Relaxed structures from a DFT study of an ordered monolayer of the sulfonic acid C8H18O3S (R-SO3H → RSO3* + ½ H2, R = octyl) on bare Rh(111)

They can include metastable forms, forms that only their symmetry keeps from distorting, and reference structures, such as a clean host or a free molecule. Many lattices were held, and may come from another functional. Learned potentials proposed many of the starting structures, and made any amorphous part.

A slab (16 C, 34 H, 6 O, 28 Rh and 2 S atoms), relaxed in rev-vdW-DF2 with the first 14 atoms held:
86
Lattice="-6.6964 -6.9591 0 4.0178 -2.3197 0 0 0 36" pbc="T T F"
Rh -2.678 -7.732 1
Rh -4.018 -5.413 1
Rh -1.339 -5.413 1
Rh -2.679 -3.093 1
Rh 0 -3.093 1
Rh 2.679 -3.093 1
Rh 1.339 -0.773 1
Rh -5.357 -6.186 3.187
Rh -2.678 -6.186 3.187
Rh 0 -6.186 3.187
Rh -1.339 -3.866 3.187
Rh 1.339 -3.866 3.187
Rh 0 -1.546 3.187
Rh 2.679 -1.546 3.187
Rh -4.018 -6.962 5.356
Rh -1.338 -6.965 5.356
Rh -2.682 -4.636 5.354
Rh 0.005 -4.635 5.354
Rh -1.336 -2.316 5.358
Rh 1.341 -2.318 5.391
Rh 0 -0.003 5.387
Rh -2.658 -7.728 7.525
Rh -4.011 -5.38 7.544
Rh -1.34 -5.411 7.471
Rh -2.704 -3.112 7.534
Rh 0.003 -3.108 7.541
Rh 2.678 -3.083 7.556
Rh 1.331 -0.779 7.551
O -2.719 -7.616 9.683
O -2.638 -3.093 9.722
O -0.173 -3.124 9.74
O -5.195 -7.635 9.759
O -3.953 -5.484 9.78
O 2.653 -3.277 9.795
S -3.953 -6.923 10.134
S -1.399 -2.395 10.146
H -1.717 -6.699 11.84
C -3.855 -7.022 11.91
C -1.426 -2.503 11.928
H 0.703 -2.234 12.037
H -3.907 -8.105 12.113
H -1.489 -3.587 12.124
H -4.768 -6.548 12.305
H 1.648 -4.353 12.252
H -2.65 -5.306 12.41
C -2.575 -6.406 12.472
H -0.217 -0.796 12.481
C -0.193 -1.896 12.587
C -2.354 -6.852 13.919
H -0.205 -6.559 13.929
H -2.325 -7.959 13.95
H -0.086 -3.409 14.121
C -0.101 -2.303 14.06
H 2.041 -2.05 14.217
H -3.225 -6.563 14.539
C -1.08 -6.305 14.561
H -1.128 -5.2 14.588
H -1.015 -1.984 14.599
C 1.132 -1.761 14.78
H 1.112 -0.653 14.774
H -4.85 -5.627 15.944
C -0.871 -6.841 15.979
H -2.742 -4.216 16.047
H 1.278 -3.373 16.204
C 1.252 -2.267 16.217
H 3.395 -2 16.368
H -1.756 -6.594 16.595
H 0.33 -5.214 16.746
C -3.632 -3.997 16.672
H 0.342 -1.991 16.784
H -4.242 -7.604 16.997
C 2.488 -1.75 16.952
H -3.37 -5.689 17.986
C -3.429 -4.588 18.068
H -1.279 -4.215 18.161
H 2.686 -3.417 18.304
C 2.627 -2.315 18.366
H -5.937 -6.636 18.556
H -0.305 -6.699 18.685
C -2.183 -4.057 18.774
H 1.71 -2.091 18.941
H -2.27 -2.976 18.966
C -2.847 -8.738 19.111
H -2.907 -7.644 19.238
H -2.021 -4.554 19.744
H -2.754 -9.184 20.113

A slab (16 C, 34 H, 6 O, 28 Rh and 2 S atoms), relaxed in rev-vdW-DF2 with the first 14 atoms held:
86
Lattice="-6.6964 -6.9591 0 4.0178 -2.3197 0 0 0 36" pbc="T T F"
Rh -2.678 -7.732 1
Rh -4.018 -5.413 1
Rh -1.339 -5.413 1
Rh -2.679 -3.093 1
Rh 0 -3.093 1
Rh 2.679 -3.093 1
Rh 1.339 -0.773 1
Rh -5.357 -6.186 3.187
Rh -2.678 -6.186 3.187
Rh 0 -6.186 3.187
Rh -1.339 -3.866 3.187
Rh 1.339 -3.866 3.187
Rh 0 -1.546 3.187
Rh 2.679 -1.546 3.187
Rh -4.022 -6.96 5.358
Rh -1.34 -6.96 5.354
Rh -2.668 -4.64 5.378
Rh 0.002 -4.64 5.365
Rh -1.345 -2.314 5.378
Rh 1.334 -2.319 5.354
Rh -0.006 -0.008 5.372
Rh -5.357 -7.724 7.541
Rh -2.676 -7.726 7.479
Rh -4.017 -5.423 7.509
Rh -0.004 -3.087 7.485
Rh -1.337 -5.405 7.569
Rh -2.657 -3.073 7.569
Rh 2.669 -3.084 7.588
O -5.31 -7.708 9.631
O -3.96 -5.372 9.599
O 2.49 -2.961 9.735
O -2.712 -3.219 9.758
O -1.147 -5.564 9.917
S 0.102 -6.315 10.174
S 1.989 -1.789 10.521
H -0.04 -2.958 10.838
O -3.716 -8.214 11.436
C 0.603 -2.356 11.506
H -5.368 -5.741 11.786
H 0.062 -1.428 11.757
H -2.829 -4.998 11.905
C -3.717 -4.344 11.908
H 0.556 -5.716 12.402
C -0.917 -7.359 12.515
H 1.638 -3.998 12.456
H -1.701 -6.612 12.728
C 1.056 -3.106 12.753
H -0.852 -4.102 13.035
H 1.744 -2.464 13.331
H -3.889 -6.629 13.515
C -0.13 -3.508 13.631
H -6.401 -6.932 13.842
C -4.558 -5.794 13.792
H -0.675 -2.596 13.942
C -5.774 -6.345 14.541
H -3.985 -5.134 14.473
H 0.871 -5.187 14.569
H -2.388 -7.822 14.88
C 0.281 -4.301 14.873
H -1.595 -5.353 15.078
H 1.869 -1.135 15.394
H 0.962 -3.684 15.491
C -5.387 -7.206 15.745
C -0.911 -4.756 15.715
H -1.49 -3.87 16.037
H -0.6 -1.248 15.961
H -4.682 -6.638 16.385
H -3.951 -4.142 16.616
C 0.121 -0.696 16.596
C -0.522 -5.583 16.94
H 3.597 -2.125 16.967
H -2.407 -6.624 17.085
H 1.056 -2.467 17.412
H 0.147 -4.988 17.592
C -1.729 -6.058 17.751
C 0.522 -1.574 17.784
H -1.404 -2.569 18.041
H -2.302 -5.178 18.096
H 1.25 -1.024 18.41
H -4.823 -5.508 18.636
C -0.667 -2.007 18.641
C -1.351 -6.923 18.952
H 2.832 -3.454 19.071
H -2.242 -7.249 19.513
H -0.353 -2.655 19.475
H -0.7 -6.37 19.65

A slab (16 C, 34 H, 6 O, 28 Rh and 2 S atoms), relaxed in rev-vdW-DF2 with the first 14 atoms held:
86
Lattice="-6.6964 -6.9591 0 4.0178 -2.3197 0 0 0 36" pbc="T T F"
Rh -2.678 -7.732 1
Rh -4.018 -5.413 1
Rh -1.339 -5.413 1
Rh -2.679 -3.093 1
Rh 0 -3.093 1
Rh 2.679 -3.093 1
Rh 1.339 -0.773 1
Rh -5.357 -6.186 3.187
Rh -2.678 -6.186 3.187
Rh 0 -6.186 3.187
Rh -1.339 -3.866 3.187
Rh 1.339 -3.866 3.187
Rh 0 -1.546 3.187
Rh 2.679 -1.546 3.187
Rh -2.684 -4.645 5.344
Rh 0 -4.638 5.341
Rh -4.022 -6.965 5.366
Rh -1.337 -6.971 5.379
Rh -1.338 -2.316 5.355
Rh 1.336 -2.329 5.394
Rh 4.012 -2.317 5.383
Rh -5.355 -7.726 7.498
Rh -1.321 -5.397 7.481
Rh -2.694 -3.095 7.488
Rh -2.666 -7.718 7.578
Rh -3.997 -5.396 7.569
Rh -0.005 -3.092 7.553
Rh 2.679 -3.082 7.583
O -0.419 -3.234 9.607
O -2.666 -7.602 9.682
O -3.752 -5.374 9.664
O 2.857 -3.186 9.7
S -1.112 -2.177 10.435
S -3.234 -6.499 10.526
H -1.031 -5.71 10.748
O -2.406 -2.619 10.92
C -1.889 -5.755 11.441
H 0.938 -1.578 11.375
O -4.221 -6.985 11.471
H -2.24 -4.726 11.62
C -0.006 -1.946 11.809
H 0.153 -2.972 12.186
H -1.176 -7.487 12.541
H 3.358 -2.311 12.468
C -1.554 -6.472 12.746
H 0.371 -5.489 12.886
C -0.552 -1.01 12.882
H 2.459 -3.665 13.193
H -2.474 -6.58 13.348
C -0.513 -5.662 13.526
H -5.31 -7.614 13.775
H -0.93 -4.659 13.752
C 0.383 -0.994 14.095
H 0.513 -2.031 14.468
H -3.669 -5.004 14.616
C -0.071 -6.322 14.832
H -2.932 -8.354 14.867
H -2.177 -2.996 14.926
C 3.898 -2.43 15.236
H -0.952 -6.494 15.483
C 0.963 -5.483 15.583
H 2.893 -2.771 15.554
H 0.54 -4.477 15.782
H -4.869 -6.733 16.117
C -5.875 -7.067 16.439
H -2.158 -4.784 16.706
H 0.954 -1.146 16.804
C -2.586 -3.78 16.9
H -0.685 -2.758 16.959
H -2.444 -7.461 17.235
C -2.338 -8.506 17.591
H -3.459 -3.944 17.561
C -1.552 -2.919 17.627
H 2.037 -4.236 17.813
H -3.355 -8.821 17.897
H -4.403 -5.946 18.485
C -5.427 -6.216 18.805
H -0.611 -4.515 18.779
C -1.078 -3.529 18.945
H -5.359 -7.254 19.183
H -0.335 -2.888 19.446
H -1.91 -6.56 19.579
H -1.921 -3.674 19.641
C -1.86 -7.604 19.929
H -2.865 -7.877 20.292
H -1.172 -7.638 20.787

A slab (8 C, 17 H, 3 O, 16 Rh and 1 S atoms), relaxed in rev-vdW-DF2 with the first 8 atoms held:
45
Lattice="-2.6785 -4.6394 0 4.0178 -2.3197 0 0 0 36" pbc="T T F"
Rh 1.339 -5.413 1
Rh 0 -3.093 1
Rh 2.679 -3.093 1
Rh 1.339 -0.773 1
Rh -1.339 -3.866 3.187
Rh 1.339 -3.866 3.187
Rh 0 -1.547 3.187
Rh 2.679 -1.547 3.187
Rh 0.009 -4.641 5.366
Rh -1.335 -2.323 5.365
Rh 1.344 -2.327 5.364
Rh 4.017 -2.32 5.367
Rh -1.333 -5.415 7.481
Rh 0.015 -3.102 7.527
Rh 2.686 -3.072 7.547
Rh 1.325 -5.429 7.558
O 2.701 -3.205 9.742
O -0.081 -3.024 9.706
O 1.472 -5.376 9.819
S -1.309 -2.314 10.152
H 0.872 -1.589 11.679
C -1.158 -2.296 11.93
H -1.028 -3.355 12.206
H 1.895 -4.261 12.329
H 3.764 -2.689 12.294
C 0.027 -1.435 12.376
H -0.265 -5.493 13.553
H 0.811 -2.83 13.833
C 0.473 -1.776 13.801
C -1.08 -5.51 14.305
H -1.452 -4.47 14.38
H -0.387 -1.715 14.497
H 1.401 -4.957 15.427
H 2.565 -2.335 15.571
C 2.168 -1.305 15.656
C 0.588 -5.02 16.179
H 0.188 -3.992 16.276
H 1.35 -1.358 16.401
H -0.924 -2.126 17.292
H 1.58 -6.488 17.419
C 1.178 -5.463 17.519
C 2.273 -4.524 18.025
H 1.879 -3.507 18.187
H 0.368 -5.526 18.269
H -1.314 -2.553 18.975

A slab (8 C, 17 H, 3 O, 16 Rh and 1 S atoms), relaxed in rev-vdW-DF2 with the first 8 atoms held:
45
Lattice="2.6785 4.6394 0 -5.3571 0 0 0 0 36" pbc="T T F"
Rh -2.679 1.546 1
Rh 0 1.546 1
Rh -1.339 3.866 1
Rh 1.339 3.866 1
Rh -4.018 0.773 3.187
Rh -1.339 0.773 3.187
Rh -2.679 3.093 3.187
Rh 0 3.093 3.187
Rh -2.676 0 5.387
Rh -1.34 2.318 5.361
Rh 1.34 2.322 5.365
Rh -2.675 4.638 5.363
Rh -0.003 1.546 7.487
Rh -1.33 3.866 7.54
Rh -2.687 1.534 7.554
Rh 1.329 3.876 7.563
O -1.385 3.74 9.704
O -2.742 1.663 9.765
O 1.498 3.874 9.828
S -2.645 3.092 10.16
H -0.571 2.119 11.658
C -2.48 3.097 11.936
H -2.229 4.142 12.18
H -1.8 1.101 12.42
C -1.39 2.127 12.402
H -3.473 2.866 12.355
H -4.424 1.284 13.576
H -0.339 3.516 13.672
C -0.832 2.528 13.769
C 0.166 1.52 14.341
H -0.353 0.563 14.549
H -1.657 2.674 14.493
H -2.759 0.732 15.431
H 1.394 2.959 15.383
C 0.862 2.013 15.609
C -3.509 1.007 16.199
H -4.044 0.068 16.445
H 0.101 2.273 16.37
H -2.251 2.453 17.198
H -1.045 0.216 17.293
C -2.79 1.519 17.448
C -1.813 0.5 18.032
H -3.54 1.797 18.211
H 0.341 4.217 18.332
H -1.295 0.893 18.921

A slab (8 C, 17 H, 3 O, 16 Rh and 1 S atoms), relaxed in rev-vdW-DF2 with the first 8 atoms held:
45
Lattice="-2.6785 -4.6394 0 4.0178 -2.3197 0 0 0 36" pbc="T T F"
Rh 1.339 -5.413 1
Rh 0 -3.093 1
Rh 2.679 -3.093 1
Rh 1.339 -0.773 1
Rh -1.339 -3.866 3.187
Rh 1.339 -3.866 3.187
Rh 0 -1.547 3.187
Rh 2.679 -1.547 3.187
Rh 0.004 -4.635 5.355
Rh -1.325 -2.321 5.384
Rh 1.344 -2.325 5.364
Rh -0.003 -0.005 5.357
Rh -1.33 -5.407 7.493
Rh 1.341 -5.437 7.496
Rh 0.006 -3.11 7.573
Rh 2.686 -3.095 7.56
O 2.61 -3.136 9.649
O 0.129 -3.259 9.684
S 1.374 -3.106 10.519
H 1.061 -0.777 10.468
C 1.422 -1.472 11.249
H -0.18 -5.92 11.396
O 1.421 -4.098 11.569
H -1.918 -3.816 12.432
H -0.431 -1.457 12.381
C 0.65 -1.336 12.557
C -1.725 -4.607 13.177
H 0.952 -2.144 13.247
H -0.644 -4.545 13.406
H 1.61 -4.485 14.241
H 3.082 -2.057 14.218
C 1.487 -6.631 14.442
C 1.809 -5.251 15.016
H -1.123 -2.87 15.225
H 0.344 -0.451 15.205
H 1.123 -2.76 16.034
H -0.055 -4.976 16.09
C 1.033 -4.903 16.286
C 1.36 -3.506 16.816
H 2.45 -3.427 16.985
H 1.247 -5.655 17.071
H -0.478 -3.217 17.959
C 0.614 -3.158 18.104
H 0.853 -2.138 18.447
H 0.879 -3.856 18.915

A slab (8 C, 17 H, 3 O, 20 Rh and 1 S atoms), relaxed in rev-vdW-DF2 with the first 10 atoms held:
49
Lattice="-5.3571 -4.6394 0 4.0178 -2.3197 0 0 0 36" pbc="T T F"
Rh -1.339 -5.413 1
Rh -2.679 -3.093 1
Rh 0 -3.093 1
Rh 2.679 -3.093 1
Rh 1.339 -0.773 1
Rh -4.018 -3.866 3.187
Rh -1.339 -3.866 3.187
Rh 1.339 -3.866 3.187
Rh 0 -1.547 3.187
Rh 2.679 -1.547 3.187
Rh 4.014 -2.32 5.338
Rh -2.677 -4.63 5.359
Rh 0.005 -4.636 5.367
Rh -1.335 -2.332 5.391
Rh 1.334 -2.326 5.359
Rh -4.016 -5.407 7.509
Rh -1.35 -5.428 7.504
Rh 2.703 -3.07 7.507
Rh -2.681 -3.095 7.564
Rh 0.015 -3.079 7.6
O -2.695 -3.038 9.637
O 0.277 -3.116 9.723
H -1.55 -5.139 9.84
S 0.554 -4.379 10.499
H -4.233 -4.857 10.703
C -1.022 -5.171 10.819
H 3.449 -2.429 11.173
C -4.935 -4.282 11.337
H -1.556 -4.491 11.504
O 1.251 -4.137 11.737
H 1.568 -1.79 12.603
C -4.566 -4.427 12.816
H -0.158 -1.721 12.928
H -3.587 -3.957 13.023
C 0.81 -1.263 13.211
H -1.289 -6.197 13.43
H 1.827 -3.542 14.368
H 0.094 -3.461 14.67
C 1.078 -1.538 14.689
H -3.303 -5.743 14.985
C 1.066 -3.038 14.994
H 0.315 -1.026 15.308
H -2 -3.102 16.101
H 0.273 -5.314 16.425
C 1.303 -3.391 16.46
C -2.761 -2.58 16.706
H 2.282 -2.989 16.782
H 0.545 -2.887 17.088
H -2.58 -2.831 17.762

A slab (8 C, 17 H, 3 O, 20 Rh and 1 S atoms), relaxed in rev-vdW-DF2 with the first 10 atoms held:
49
Lattice="-5.3571 -4.6394 0 4.0178 -2.3197 0 0 0 36" pbc="T T F"
Rh -1.339 -5.413 1
Rh -2.679 -3.093 1
Rh 0 -3.093 1
Rh 2.679 -3.093 1
Rh 1.339 -0.773 1
Rh -4.018 -3.866 3.187
Rh -1.339 -3.866 3.187
Rh 1.339 -3.866 3.187
Rh 0 -1.547 3.187
Rh 2.679 -1.547 3.187
Rh -2.689 -4.641 5.35
Rh -0.004 -4.631 5.351
Rh -1.333 -2.315 5.374
Rh 1.339 -2.322 5.367
Rh -0.003 -0.009 5.37
Rh -1.331 -5.397 7.494
Rh -2.681 -3.1 7.5
Rh 2.69 -3.1 7.544
Rh -4.01 -5.38 7.551
Rh -0.021 -3.117 7.576
O 2.603 -3.006 9.703
O 1.366 -0.867 9.721
O 0.147 -3.036 9.918
S 1.392 -2.286 10.182
H -1.607 -6.376 11.615
H -2.605 -4.934 11.804
C 1.657 -2.148 11.946
C -2.443 -5.952 12.201
H 1.743 -3.182 12.319
H 0.744 -1.69 12.364
H 0.023 -5.435 13.255
H -0.989 -4.005 13.477
C -2.051 -5.877 13.677
C -0.797 -5.022 13.875
H 3.485 -2.256 14.074
H -2.885 -5.458 14.273
H -2.283 -2.162 14.873
H 0.725 -3.047 15.108
C -0.334 -4.922 15.328
C 0.92 -4.066 15.501
H -4.158 -3.618 15.725
H -1.152 -4.505 15.949
H -0.523 -1.212 16.508
H 2.491 -2.084 16.75
C 1.401 -3.965 16.949
C 2.663 -3.116 17.101
H -2.431 -2.663 17.34
H 0.591 -3.543 17.571
H 2.993 -3.062 18.15

A slab (8 C, 17 H, 3 O, 20 Rh and 1 S atoms), relaxed in rev-vdW-DF2 with the first 10 atoms held:
49
Lattice="-5.3571 -4.6394 0 4.0178 -2.3197 0 0 0 36" pbc="T T F"
Rh -1.339 -5.413 1
Rh -2.679 -3.093 1
Rh 0 -3.093 1
Rh 2.679 -3.093 1
Rh 1.339 -0.773 1
Rh -4.018 -3.866 3.187
Rh -1.339 -3.866 3.187
Rh 1.339 -3.866 3.187
Rh 0 -1.547 3.187
Rh 2.679 -1.547 3.187
Rh -2.682 -4.643 5.338
Rh 0.002 -4.633 5.359
Rh -1.335 -2.318 5.366
Rh 1.34 -2.336 5.399
Rh -0.007 -0.008 5.358
Rh -3.992 -5.386 7.509
Rh -1.338 -5.406 7.507
Rh -2.691 -3.107 7.498
Rh -0.004 -3.095 7.579
Rh 2.687 -3.08 7.588
O -0.202 -3.116 9.667
O 3 -3.083 9.686
S -0.588 -1.935 10.53
H -2.82 -2.633 10.659
C -2.035 -2.48 11.42
O 0.449 -1.584 11.473
H -1.51 -4.57 11.553
H 1.697 -3.933 12.04
C -1.761 -3.74 12.238
H -3.867 -4.203 12.435
H -0.885 -3.577 12.891
H 2.774 -1.602 13.045
C -2.977 -4.126 13.084
C -2.781 -5.46 13.804
H -3.184 -3.323 13.817
H 0.464 -1.204 14.012
H -1.877 -5.413 14.443
H 1.718 -3.36 14.469
C 1.369 -1.231 14.646
C 1.509 -2.62 15.268
H -0.597 -3.096 15.368
H -4.15 -5.128 15.452
H 2.395 -2.643 15.932
H 0.677 -5.208 16.006
C 0.273 -3.063 16.052
C 0.443 -4.417 16.738
H 0.03 -2.293 16.807
H -0.47 -4.719 17.274
H 1.27 -4.391 17.466
